Calculated properties

- bare NiSi(010), in the setting Pnma, whose b is the shortest axis, surface Ni atom (bonded to 4 Si, and to 2 C of the adsorbate; 0.2 Å above the adsorbate-free surface's top heavy atom) beside intact adsorbed aniline, coverage 0.89 per nm²: PBEsol ΔSCF on r2SCAN+rVV10 geometries (remark: its lab check passed, but had no case like this; the thin slab distorts; the surface is metastable, as it has a lower form; its calibration, in a metal, may not carry over) core-level Ni 2p3/2 binding energy (from the Fermi level, calibrated to one measured line) 853.13 eV
- bare NiAl(110) surface, surface Ni atom (bonded to 6 Al and 3 Ni, and to C and Ni of the adsorbate; 0.1 Å above the adsorbate-free surface's top heavy atom; one of 2 alike) beside reacted Ni(CO)4 (split into C3NiO3 (on Al and Ni) and CO (on Ni)), coverage 1.08 × 10¹⁴ cm⁻²: r2SCAN ΔSCF on r2SCAN+rVV10 geometries (remark: its lab check passed, but had no case like this; other products may be lower) core-level Ni 2p3/2 binding energy (from the Fermi level, calibrated to one measured line) 853.44 eV, core-level Ni 2p3/2 binding-energy shift (relative to the substrate's own line) 0.57 eV, initial-state part of the Ni 2p3/2 shift (relative to the substrate's own line) 0.54 eV, final-state (screening) part of the Ni 2p3/2 shift (relative to the substrate's own line) 0.03 eV